Calculated properties

wolframite-type TaInO<sub>4</sub>, V<sub>O</sub> defect
functional: the study of a defect (r²SCAN, against HSE06's band edges)
formation energy of V_O at midgap in the O-poor limit: 0.92 eV

magnesium nickel oxide Mg<sub>3</sub>NiO<sub>4</sub> in Pm-3m, (1 0 0) facet
functional: r²SCAN+U
H<sub>2</sub>O adsorption energy (ΔE<sub>ads</sub>) at a cationic metal or metalloid center: -0.63 eV
CO adsorption energy (ΔE<sub>ads</sub>) at a cationic metal or metalloid center: -0.44 eV
relative energy of adsorption ΔE<sub>ad</sub>(CO) − ΔE<sub>ad</sub>(H<sub>2</sub>O) at a surface metal or metalloid ion: 0.19 eV

Bi14Te13S8 in R3
functional: r²SCAN+rVV10
V/N: 32 Å^3/atom

SrMg4Pd in Pmma, interstitial H
functional: revTPSS
ΔM<sub>tot</sub> of the cell on adding one H atom: 0.00 μB

ZnBaAsF in P4/nmm
functional: a search for surface states (r²SCAN)
calculated energy depth to which empty surface states extend into the bandgap: 0.00 eV
calculated extension of filled surface states into the gap from the valence band edge: 0.10 eV
calculated total in-gap energy width of surface states: 0.10 eV

Ti<sub>4</sub>SiN<sub>3</sub> in P6<sub>3</sub>/mmc
functional: r²SCAN, at 300 K with vibrations
V(300 K) from r2SCAN with phonon contributions: 11.01 Å^3/atom

HfSnO4 in Cmmm, (100) surface
functional: r²SCAN
NH<sub>3</sub> adsorption energy (ΔE<sub>ads</sub>) at a cationic metal or metalloid center: -1.66 eV

yttrium uranium telluride YUTe<sub>6</sub> in Amm2
functional: r²SCAN+rVV10
formation energy: -1.0 eV/atom

AgCaAsO<sub>4</sub> in Cmcm
functional: r²SCANh
calculated smallest direct band-gap energy E<sub>g</sub>,dir: 3.76 eV
crystallographic density D<sub>x</sub>: 4.93 g/cm3
formation energy with respect to competing phases: -11 meV/atom

FeCaPH(1 0 2) in P4/nmm
functional: r²SCAN
E<sub>surf</sub>: 0.9 J m-2

hafnium niobium nitride Hf<sub>7</sub>NbN<sub>8</sub> in Fm-3m
functional: r²SCAN
calculated E<sub>g</sub>: 0.0 eV

BiSb3S6 in P21/m
functional: HSE06+D3
calculated smallest direct band-gap energy E<sub>g</sub>,dir: 1.40 eV
calculated E<sub>g</sub>^SOC: 1.17 eV
crystallographic density D<sub>x</sub>: 5.43 g/cm3
formation energy with respect to competing phases: 21 meV/atom

BaZn(CN2)2 in Pbca
functional: r²SCAN
crystallographic density D<sub>x</sub>: 3.84 g/cm3
formation energy with respect to competing phases: -40 meV/atom
cohesive energy E<sub>c</sub>: 5.32 eV/atom

hafnium nitride Hf<sub>11</sub>N<sub>12</sub> in P-1
functional: r²SCAN
modulus of rigidity: 175 GPa
tensile modulus: 430 GPa

pyrochlore Ti<sub>2</sub>Er<sub>2</sub>O<sub>7</sub>
functional: HSE
remark: 4f levels left out
calculated smallest direct band-gap energy E<sub>g</sub>,dir: 4.50 eV
calculated E<sub>g</sub>^SOC: 4.50 eV

Ta5W4 in I4/mmm
functional: r²SCAN
net spin moment: 0.0 Bohr magnetons per atom

PbMg24Zn7Te32 in P-43m
functional: HSEsol
net spin moment: 0.0 Bohr magnetons per atom

In<sub>4</sub>PbBi<sub>3</sub> intermetallic in I4/mcm, (2 1 1) facet
functional: r²SCAN+rVV10
E<sub>surf</sub>: 0.5 J m-2

Na<sub>4</sub>Al<sub>3</sub>Si<sub>3</sub>O<sub>13</sub>H in R3c
functional: r²SCAN+rVV10
V/N: 14 Å^3/atom

lanthanum palladium gallium germanide La<sub>2</sub>Pd<sub>4</sub>GaGe<sub>3</sub> in P4mm, (1 0 3) facet
functional: r²SCAN
molecular H<sub>2</sub>S adsorption energy (DFT, r2SCAN): -0.62 eV

EuAg<sub>4</sub>Ga intermetallic in P-6m2
functional: r²SCAN
V/N: 21 Å^3/atom

Hf<sub>5</sub>C<sub>4</sub>O(2 0 1) in C2/m
functional: r²SCAN
work function: 3.1 eV

Ga2TeSe2 in I41md
functional: r²SCAN
formation energy: -0.6 eV/atom

orthorhombic ErCo2In in Pmma
functional: r²SCAN
V/N: 18 Å^3/atom

ScCu5Ga7 in Imm2
functional: r²SCAN
crystallographic density D<sub>x</sub>: 7.57 g/cm3
formation energy with respect to competing phases: 31 meV/atom
cohesive energy E<sub>c</sub>: 3.57 eV/atom
N(E<sub>F</sub>): 0.24 per eV per atom

strontium tin oxide Sr<sub>3</sub>Sn<sub>2</sub>O<sub>7</sub> in Cmcm
functional: a search for surface states (r²SCAN)
remark: the crystal distorts in a learned potential
calculated energy depth to which empty surface states extend into the bandgap: 0.00 eV
calculated extension of filled surface states into the gap from the valence band edge: 0.16 eV
calculated total in-gap energy width of surface states: 0.16 eV

LuTaO4 in P2/c, O on Lu's site
functional: the study of a defect (r²SCAN, against HSE06's band edges)
defect formation energy at mid-gap under the most favorable growth conditions: 4.25 eV

rhombohedral In<sub>2</sub>ZnS<sub>4</sub>
functional: r²SCAN+rVV10
formation energy: -0.8 eV/atom

scandium carbide ScC in Pnma
functional: GGA-PBEsol
modulus of rigidity: 104 GPa
tensile modulus: 257 GPa

ZnGa2GeN4 in Pmn21, elements: metals
functional: r²SCAN
E<sub>form</sub> of the lowest-energy stoichiometric antisite pair: 0.45 eV

barium lead phosphide BaPbP in P4/nmm
functional: r²SCAN
net spin moment: 0.0 Bohr magnetons per atom

titanium aluminum silicide TiAl<sub>2</sub>Si in I4/mmm
functional: r²SCAN
elongation of the Wulff shape: 1.07
flatness of the minimum-surface-energy crystal shape: 1
weighted surface energy of the Wulff shape: 1.348 J m-2
nanoparticle formation energy (size 5 nm): -0.245 eV/atom
Wadell sphericity of the Wulff polyhedron: 0.92